According to rev-vdW-DF2, CH3Br adsorbed on Mo(321) (remark: this method missed its lab check on binding energies) has a Gibbs adsorption energy within the harmonic approximation at 200 °C and 10 Pa of 0.06 eV, a Gibbs adsorption energy within the harmonic approximation at 300 °C and 10 Pa of 0.27 eV and a Gibbs adsorption energy within the harmonic approximation at 400 °C and 10 Pa of 0.48 eV.
According to rev-vdW-DF2, TaBr5 on Al-terminated Al3Ta(110) (remark: this method missed its lab check on binding energies) has a Gibbs adsorption energy within the harmonic approximation at 200 °C and 10 Pa of -0.97 eV, a Gibbs adsorption energy within the harmonic approximation at 300 °C and 10 Pa of -0.70 eV and a Gibbs adsorption energy within the harmonic approximation at 400 °C and 10 Pa of -0.43 eV.
According to optB88-vdW//rev-vdW-DF2, Al(CH3)2Cp adsorbed on Al/Ir-terminated IrAl(110) (remark: the same calculation in rev-vdW-DF2 missed its lab check on binding energies) has a Gibbs adsorption energy within the harmonic approximation at 200 °C and 10 Pa of -1.09 eV, a Gibbs adsorption energy within the harmonic approximation at 300 °C and 10 Pa of -0.75 eV and a Gibbs adsorption energy within the harmonic approximation at 400 °C and 10 Pa of -0.41 eV.
At the optB88-vdW//rev-vdW-DF2 level, C2H6 adsorbed on Rh(211) (remark: the same calculation in rev-vdW-DF2 missed its lab check on binding energies) shows a Gibbs adsorption energy within the harmonic approximation at 200 °C and 10 Pa of 0.58 eV, a Gibbs adsorption energy within the harmonic approximation at 300 °C and 10 Pa of 0.78 eV and a Gibbs adsorption energy within the harmonic approximation at 400 °C and 10 Pa of 0.98 eV.
According to rev-vdW-DF2, MoOI4 on Si-terminated Mo3Si(110) (remark: this method missed its lab check on binding energies) has a Gibbs adsorption energy within the harmonic approximation at 200 °C and 10 Pa of -2.77 eV, a Gibbs adsorption energy within the harmonic approximation at 300 °C and 10 Pa of -2.47 eV and a Gibbs adsorption energy within the harmonic approximation at 400 °C and 10 Pa of -2.17 eV.
At the r2SCAN+rVV10//rev-vdW-DF2 level, SiCl4 on the silicon-terminated (021) surface of C49-phase TiSi2 (lattice parameters a < c < b) (remark: the same calculation in rev-vdW-DF2 missed its lab check on binding energies) shows a Gibbs adsorption energy within the harmonic approximation at 200 °C and 10 Pa of 0.81 eV, a Gibbs adsorption energy within the harmonic approximation at 300 °C and 10 Pa of 1.04 eV and a Gibbs adsorption energy within the harmonic approximation at 400 °C and 10 Pa of 1.27 eV.
At the RPBE//rev-vdW-DF2 level, CF3CHO* on Ir(211) (remark: the same calculation in rev-vdW-DF2 missed its lab check on binding energies) shows a Gibbs adsorption energy within the harmonic approximation at 200 °C and 10 Pa of 0.36 eV, a Gibbs adsorption energy within the harmonic approximation at 300 °C and 10 Pa of 0.64 eV and a Gibbs adsorption energy within the harmonic approximation at 400 °C and 10 Pa of 0.92 eV.
At the RPBE//rev-vdW-DF2 level, SiO adsorbed on the Si-terminated (10-11) surface of hexagonal MoSi2 (remark: the same calculation in rev-vdW-DF2 missed its lab check on binding energies) shows a Gibbs adsorption energy within the harmonic approximation at 200 °C and 10 Pa of -0.77 eV, a Gibbs adsorption energy within the harmonic approximation at 300 °C and 10 Pa of -0.52 eV and a Gibbs adsorption energy within the harmonic approximation at 400 °C and 10 Pa of -0.27 eV.
According to optB88-vdW//rev-vdW-DF2, Ru(PhEt)(chd) adsorbed on Ru(10-11) (PhEt: ethylbenzene, chd: 1,3-cyclohexadiene) (remark: the same calculation in rev-vdW-DF2 missed its lab check on binding energies) has a Gibbs adsorption energy within the harmonic approximation at 200 °C and 10 Pa of -0.73 eV, a Gibbs adsorption energy within the harmonic approximation at 300 °C and 10 Pa of -0.43 eV and a Gibbs adsorption energy within the harmonic approximation at 400 °C and 10 Pa of -0.14 eV.
At the r2SCAN+rVV10//rev-vdW-DF2 level, CH3CHCHC(CH3)O adsorbed on Si-terminated CoSi2(111) (remark: the same calculation in rev-vdW-DF2 missed its lab check on binding energies) shows a Gibbs adsorption energy within the harmonic approximation at 200 °C and 10 Pa of -0.56 eV, a Gibbs adsorption energy within the harmonic approximation at 300 °C and 10 Pa of -0.25 eV and a Gibbs adsorption energy within the harmonic approximation at 400 °C and 10 Pa of 0.06 eV.
According to r2SCAN+rVV10//rev-vdW-DF2, CH3CH2CH3 adsorbate on Si-terminated RhSi(011) with the MnP structure (lattice axes b < a < c) (remark: the same calculation in rev-vdW-DF2 missed its lab check on binding energies) has a Gibbs adsorption energy within the harmonic approximation at 200 °C and 10 Pa of 0.66 eV, a Gibbs adsorption energy within the harmonic approximation at 300 °C and 10 Pa of 0.87 eV and a Gibbs adsorption energy within the harmonic approximation at 400 °C and 10 Pa of 1.08 eV.
According to rev-vdW-DF2, SiCl2(CH3)2* on W(110) (remark: this method missed its lab check on binding energies) has a Gibbs adsorption energy within the harmonic approximation at 200 °C and 10 Pa of 0.54 eV, a Gibbs adsorption energy within the harmonic approximation at 300 °C and 10 Pa of 0.78 eV and a Gibbs adsorption energy within the harmonic approximation at 400 °C and 10 Pa of 1.02 eV.